Crystal	Space group	Method	Calculated smallest direct gap [eV]
CsLi2As	R-3m	r²SCANh	1.359